We ran DFT-r2SCAN on Te-substituted AlAs (F-43m, 1.56% Te occupancy on the As site, 3.4×10²⁰ cm⁻³) (neutral dopants in a periodic supercell, undoped r2SCAN lattice parameters) (remark: the same calculation in HSE06 missed its lab check) and found that its change from spin-orbit coupling in the optical effective mass (undoped host with as many electrons in rigid bands) is 0.0 %.

When the reaction O-H* + Ti(NMe2)4 → O-Ti(NMe2)3* + HNMe2 (first ligand exchange) on GaN(0001) with θ(OH) = 0.75 and θ(H2O) = 0.25 per top-layer Ga atom (periodic surface cell, 1.05 nm²) is calculated with r²SCAN+rVV10 (remark: this method missed its lab check on barriers; a higher saddle may lie on the way; other bonds change too; the polar slab has an unscreened field; the saddle covers only a later part of the step; the saddle covers only part of the step; the saddle may be that of another motion), the reverse barrier (from the adsorbed products) is 0.45 eV.

When a Ga atom (bonded to 5 O; 3.97 Å from the defect) at interstitial H (charge +1; as a hydroxyl; nearest metals Zn at 2.4 Å, Ga at 2.5 Å, Zn at 2.6 Å, Zn at 2.6 Å and Zn at 2.8 Å) in amorphous Ga-Zn oxide (Ga:Zn = 1:5) is calculated with DFT-r2SCAN (remark: not checked against measurements; a learned potential made the glass; includes a lasting rearrangement of the glass; without the cell's charged background, about 0.2 eV higher per unit of positive charge; with the core hole its sign may differ), the initial-state Ga 1s binding-energy shift (relative to its element's mean in the defect-free film) is -0.16 eV and the initial-state Ga 1s binding-energy shift (relative to the same atom without the defect) is -0.11 eV.

When crystalline InGaZnO4 (R3m) at a substitutional Te doping level of 1.4×10²¹/cm³ (In-site fraction 11.1%) (Ga and Zn on separate crystal planes, periodically arranged neutral dopants, cell fixed to the undoped r2SCAN one, site point group m, spin-orbit interaction omitted) is calculated with HSE06 on r²SCAN geometries (remark: not checked against measurements; another form is close in energy, and other methods may prefer it), the mean energy of the Te p level in the conduction band (above the valence band edge) is 6.57 eV, the bottom of the Te p level in the conduction band (above the valence band edge) is 6.50 eV, the top of the Te p level in the conduction band (above the valence band edge) is 6.68 eV, the filling of the Te p level in the conduction band is 0.0 % and the share on Te of the Te p level in the conduction band is 37 %.

When an O atom (bonded to 3 Ga at 1.90 to 2.04 Å) in glassy Ga2O3 (quenched sample no. 8, free of defects) is calculated with r²SCAN with semicore states (remark: such values missed their lab check; a learned potential made the glass), the quadrupole coupling C_Q of ¹⁷O is -4.09 MHz.

When vacancy-assisted ruthenium migration in Al1 Ni1 (space group Pm-3m, no. 221) (Ru on an Al site next to an Al vacancy, the lowest-energy complex having Ru shifted to Ni's site, μ limits set by elemental references or spontaneous vacancies, other phases excluded) is calculated with PBEsol on r²SCAN geometries (remark: the same calculation in r2SCAN missed its lab check; a lower, disordered structure isn't counted; an upper bound; diffusion in real samples may be far faster), the activation energy of diffusion with equilibrium vacancies (Ni-rich) is 2.74 eV and the activation energy of diffusion with equilibrium vacancies (Al-rich) is 3.86 eV.

We ran RPBE//rev-vdW-DF2 on SiH2Cl2* dissociation to SiH2Cl* + Cl* over Si-precovered, Si-terminated NbSi2(10-12) (13.7 adatoms/nm²) (cell cross-section 1.53 nm^2) (remark: the surface itself rearranges; the layer has a lower arrangement that the search missed) and found that its reverse activation barrier from the separately adsorbed products is 1.93 eV.

We ran optB88-vdW//rev-vdW-DF2 on the reaction CH3C(C)OH* → CH2C(C)OH* + H* on Ir(100) (remark: not checked against measurements) and found that its reaction energy (each species adsorbed separately) is 0.10 eV.

When an Al atom (bonded to 4 O at 1.77 to 1.96 Å and 1 F at 1.78 Å; bonded to the added F; 3.3 Å into the amorphous Al2O3 from the other interface) at an O vacancy with added 2 F (charge 0; 5.6 Å into the amorphous Al2O3 from the interface) in a stack of bilayer of a-Al2O3 on top of a-InGaZnO4 is calculated with r²SCAN ΔSCF on HSE06 geometries (remark: atoms' shifts narrowly missed their lab check; one small model of the interface; the frozen core made Al's shifts 12% off in test molecules), the core-level Al 2p binding-energy shift (relative to the same atom without the defect) is 0.49 eV.

We ran r²SCAN+rVV10 on rev-vdW-DF2 geometries on an ordered monolayer of the phosphonic acid C4H11O3P (R-PO(OH)2 → RPO3H* + ½ H2, R = butyl) on bare WC(0001), ending in W (surface density 3.9 molecules per nm², 2 in each cell) (remark: this kind of calculation missed its lab check; such changes were mostly too negative) and found that its change in work function on coating is -2.90 eV.

We ran r²SCAN+rVV10 on an F atom (in C4F5; bonded to C; F-C 1.31 Å; one of 2 alike) of reacted hexafluorobutadiene (split into C4F5 (on Mg and O) and F (on Mg)) on bare MgO(100) (coverage 0.71 per nm²) (remark: other products may be lower) and found that its height above the adsorbate-free surface's top heavy atom is 5.5 Å.

We ran HISS on a near-interface Al-O bond (regular, non-defective) in the Al2O3/Si(001) stack (1.8 Å into the amorphous Al2O3 from interface 1, the upper (001) face of Si against Al2O3, total charge 0, reaction: Al-O + H2O → Al-OH + H-O) (remark: one path at one site in one model; an end point may not be fully relaxed; more than one step, with one saddle converged; not checked against measurements) and found that its energy of the transition state relative to the neutral site alone and H2O in the gas is 0.38 eV.

We ran DFT-r2SCAN on Ga on Zr's site next to Hf on Zr's site in monoclinic ZrO2 (space group P21/c) (charge -1) and found that its Bader charge of O (one atom 3.1 Å from the defect's centre) is -1.35 e, its Bader charge of Zr (one atom 3.2 Å from the defect's centre) is 2.66 e, its Bader charge of Zr (one atom 3.3 Å from the defect's centre) is 2.66 e, its Bader charge of O (mean over 2 atoms 3.3 Å from the defect's centre) is -1.35 e, its Bader charge of O (one atom 3.7 Å from the defect's centre) is -1.37 e and its Bader charge of O (one atom 4.2 Å from the defect's centre) is -1.31 e.

When S on C's site with added H near the interface of SiO2 on 4H-SiC(11-20) (2.2 Å into the 4H-SiC from interface 1) is calculated with DFT-r2SCAN (remark: one site in one model; this method missed its lab check), the C-H bond length (charge state +1) is 1.082 Å, the harmonic C-H stretch wavenumber (charge state +1) is 3131 cm-1, the anharmonic C-H stretch wavenumber (charge state +1) is 3008 cm-1, the harmonic C-D stretch wavenumber (charge state +1) is 2299 cm-1 and the anharmonic C-D stretch wavenumber (charge state +1) is 2232 cm-1.

We ran r²SCAN+rVV10 on rev-vdW-DF2 geometries on an ordered monolayer of the carboxylic acid C7H5F9O2 (R-COOH → RCOO* + ½ H2, R = 1H,1H,2H,2H-perfluorohexyl) on bare Al(111) substrate (surface density 2.9 molecules per nm², 1 in each cell) (remark: this kind of calculation missed its lab check; such changes were mostly too negative; a thicker slab binds a little more weakly) and found that its change in work function on coating is -0.65 eV.

When an O atom (bonded to 1 In and 3 Zn; 3.31 Å from the defect) at an O vacancy with one H 2.9 Å away (charge -1; as H on metal; the missing O was bonded to 1 In and 3 Zn; the metals nearest to the vacant site are Zn at 1.5 Å, Zn at 1.6 Å, Zn at 1.9 Å, In at 2.7 Å and In at 2.9 Å) in a-In-Zn-O (cation ratio In:Zn = 1:2) is calculated with LAK on r²SCAN geometries (remark: such values missed their lab check; a learned potential made the glass; metals trap two of the electrons, and in HSE06 such forms are almost never as stable as charge +1), the quadrupole coupling C_Q of ¹⁷O is -1.63 MHz.

We ran DFT-PBEsol on Pd diffusion along the Ir(111)/O-terminated α-quartz SiO2(0001) coincidence interface (coincidence-site match of 13:4 surface cells, θ = 13.9°, SiO2 strain -0.4%, -0.4%) (remark: the same calculation in r2SCAN missed its lab check; an idealized interface) and found that its migration barrier of the pair of substitutional Pd and a vacancy on Ir sites (along [-101]) is 3.41 eV, its migration barrier of the pair of substitutional Pd and a vacancy on Ir sites (along [1-21]) is 3.41 eV, its migration barrier of the Pd interstitial or interstitialcy (along [-101]) is 1.83 eV and its migration barrier of the Pd interstitial or interstitialcy (along [1-21]) is 1.83 eV.

When acid hydrolysis of the In–Sb bond in the InSb cluster model In(OH)2(H2O)-SbH2 by aqueous H3O⁺ (hydrolysis reaction, 3 additional explicit waters, etchant concentration 1 mol/L) is calculated with r²SCAN-D4/SMD//B3LYP-D4 (remark: this method missed its lab check; the change with temperature is unreliable; the metal has fewer neighbors than in many solids, so may react far more easily than its film; the metal may hold too few waters; ωB97M-V's barriers on metals are below measured ones), the log10 of the Eyring rate per bond in s⁻¹ (80 °C, 1 mol/L of etchant) is -5.8 and the log10 of the Eyring rate per bond in s⁻¹ (160 °C, 1 mol/L of etchant) is -2.7.

When an isolated Ta⁰–Hg⁰ atom pair (lowest electronic state found, unrestricted calculation) is calculated with scalar-relativistic r²SCAN, the expectation value of S² (0.45 Å apart) is 0.75, the expectation value of S² (0.5 Å apart) is 3.76, the expectation value of S² (0.6 Å apart) is 3.76, the expectation value of S² (0.7 Å apart) is 3.84, the expectation value of S² (0.8 Å apart) is 8.76 and the expectation value of S² (0.9 Å apart) is 8.76.

When GaAlAs2 (P-4m2) with Mg on 3.12% of the Al sites (3.4×10²⁰ cm⁻³) (ordered alloy, periodic array of neutral dopants, at the undoped r2SCAN lattice, no spin-orbit coupling) is calculated with TASK on r²SCAN geometries (remark: the same calculation in HSE06 missed its lab check), the optical effective mass of the holes is 0.495 m_e and the unscreened plasma energy is 0.976 eV.

When the reaction 21/2 ZrSi2(s) + ZrCp2Cl2(g) → 11 ZrSi(s) + 10 SiC(s) + 1/2 ZrCl4(g) + 5 H2(g) is calculated with r²SCAN+rVV10//rev-vdW-DF2 (remark: this method missed its lab check, putting depositions too far uphill), the electronic reaction energy is -5.85 eV, the reaction free energy with each gas at 1 bar (200 °C) is -8.72 eV, the reaction free energy with each gas at 1 bar (300 °C) is -9.09 eV and the reaction free energy with each gas at 1 bar (400 °C) is -9.45 eV.

We ran r²SCAN on HSE06 geometries on a manganese-for-hafnium substitution (Mn_Hf) in ordered Hf0.5Zr0.5O2 (space group Pc, no. 7) (polar orthorhombic phase, Hf and Zr in alternate (001) planes, charge -1, spin 2, about C1 symmetry, nucleus: Zr with 7 O at 2.04 to 2.25 Å, 3.37 Å from the atom with the most spin) (remark: not checked against measurements) and found that its quadrupole coupling eQVzz/h of ⁹¹Zr is -22.4 MHz.

We ran r²SCAN+rVV10 on the band of the antisymmetric C-H stretch of CH3 bonded to N (mixed with the C-H stretch of CH3 bonded to N; the 3rd highest in wavenumber of 3 such; 2 modes per cell) at the reacting site after the step Hf(NMe2)4 → Hf(NMe2)3* + NMe2* on ruthenium(0001) carrying a quarter monolayer of oxygen in hcp hollows, (2×2) (supercell cross-section 1.0 nm²) (remark: the product may have lower forms) and found that its mean length of the stretching bonds is 1.103 Å, its Cartesian force constant between the bond's two atoms (along the bond) is 26.8 eV/Å² and its share of the named motion in the band is 75 %.

We ran DFT-HSE06 on Si dangling bond with mixed Ge/O/Si backbonding near the interface of a HfO2/SiO2 stack on Si0.75Ge0.25(001) pseudomorphic to Si (0.6 Å into the Si0.75Ge0.25 from interface 1, the upper (001) face of Si0.75Ge0.25 against SiO2, total charge 0, reaction: Si• + H2O → Si-OH + H) (remark: one path at one site in one model; the released atom ends up bonded, not free; an end point may not be fully relaxed; the path dips below its start; the path dips below its end; the products have a lower arrangement; not checked against measurements) and found that its reaction energy (final less initial state) is -0.16 eV.

We ran DFT-HSE06 on the magnesium-silicon pair (Mg_Si–Si_N) in beta-Si3N4 (at the N site with 3 Si neighbors (average distance 1.73 Å), spin moment 1 μB in the +2 charge state and 0 μB in the +1 charge state, with the +2 charge state in a metastable structure) (remark: such values missed their lab check) and found that its relaxation energy (charge +2, from the geometry of charge +1) is 1.11 eV, its Huang Rhys factor (charge +2, from the geometry of charge +1) is 18, its effective phonon energy (charge +2, along the +2/+1 configuration coordinate) is 54 meV, its relaxation energy (charge +1, from the geometry of charge +2) is 1.24 eV, its Huang Rhys factor (charge +1, from the geometry of charge +2) is 22 and its effective phonon energy (charge +1, along the +2/+1 configuration coordinate) is 51 meV.

When the sulfur-copper pair (S_O–Cu_i) in quartz (SiO2) (space group P3_221, no. 154) (charge 0, spin 1/2, about C1 symmetry, nucleus: Si with 3 O at 1.63 to 1.66 Å, 1 Cu at 2.26 Å and 1 S at 2.42 Å, 2.26 Å from the atom with the most spin) is calculated with DFT-HSE06 (remark: this charge is never the stable one), the net spin on the atom (in its Voronoi cell) is 0.201 electrons, the net s spin on the atom (in its PAW sphere) is 0.044 electrons, the net p spin on the atom (in its PAW sphere) is 0.058 electrons and the net d spin on the atom (in its PAW sphere) is 0.016 electrons.

We ran DFT-r2SCAN on an O vacancy holding one H (charge 0; as H on metal; the missing O was bonded to 1 In, 1 Ga and 1 Zn; nearest metals Ga at 1.7 Å, Zn at 2.2 Å, In at 2.6 Å, Zn at 3.1 Å and Zn at 3.5 Å) in low-density a-InGaZnO4 model with ρ = 5.53 g·cm⁻³ (remark: not checked against measurements; a learned potential made the glass; this form is never the stable one in HSE06) and found that its standard deviation of the whole ESR pattern from In, Ga and H hyperfine splittings is 650.9 mT, its standard deviation of the whole ESR pattern from In, Ga and H hyperfine splittings (without the nucleus that adds most) is 22.6 mT and its participation ratio of the spin (as a share of a cell of about 170 atoms) is 0.027.

When an O atom (bonded to 4 Ga; to 3 Ga without the defect; 3.19 Å from the defect) at an O vacancy (charge 0; the missing O was bonded to 3 Ga; nearest metals Ga at 1.6 Å, Ga at 1.7 Å, Zn at 3.4 Å, Zn at 3.4 Å and Ga at 3.5 Å) in amorphous Ga-Zn oxide (Ga:Zn = 2:1) is calculated with HSE06 on r²SCAN geometries (remark: such values missed their lab check; a learned potential made the glass; includes a lasting rearrangement of the glass), the quadrupole coupling C_Q of ¹⁷O is -1.88 MHz.

We ran RPBE on rescaled r²SCAN geometries on a free-standing 1.09 nm thick (112) film of NbP (space group I41md) (10 atomic layers, unlike faces with the top one Nb-terminated, with 3.4 H atoms/nm² adsorbed in an ordered layer on the top face) (remark: not checked against measurements) and found that its adsorption energy per H atom (against ½ H2, negative if bound, without zero-point energy) is -0.71 eV.

We ran BEEF-vdW on rev-vdW-DF2 geometries on an ordered monolayer of the thiol C4H10S (R-SH → RS* + H*, R = butyl, H* on a surface anion) on unmodified AlN (10-10) surface (remark: not checked against measurements; a small difference, which magnifies errors) and found that its reaction energy per added molecule (on going from 2.59 to 3.24 per nm², negative if favourable) is -3.2 eV and its reaction energy per added molecule (on going from 3.24 to 4.32 per nm², negative if favourable) is -2.7 eV.

We ran r²SCAN ΔSCF on r²SCAN+rVV10 geometries on a C atom (in C2H6Al; bonded to 3 H and Al; one of 2 alike) of the adsorbed product of the step Si-H* + AlMe3 → Si-AlMe2* + CH4 on dimerized (100) surface of Si0.5Ge0.5 with (2×1) periodicity and one hydrogen atom adsorbed on each dimer atom (adsorbate coverage of 0.82 per nm²) (remark: its lab check passed, but had no case like this; one random arrangement of the alloy; the product may have lower forms) and found that its core-level C 1s binding energy (from the vacuum level of the adsorbate-free surface, calibrated to one measured line) is 288.50 eV.

We ran r²SCAN molecular dynamics on the recoil ejection of In from the surface of pristine (110) facet of In0.5Ga0.5As (25° off-normal (outward) kick at a random open azimuth to the In with 3 In-As bonds to the surface, height 0.71 Å below the highest atom, 6.46 eV, one trajectory, 1.46 nm² cell, 0 K) and found that its rise of the In (at 19.12 fs) is 0.56 Å, its rise of the In (at 37.14 fs) is 1.04 Å, its rise of the In (at 57.15 fs) is 1.52 Å, its rise of the In (at 82.14 fs) is 2.08 Å, its rise of the In (at 104.88 fs) is 2.55 Å and its rise of the In (at 129.34 fs) is 3.02 Å.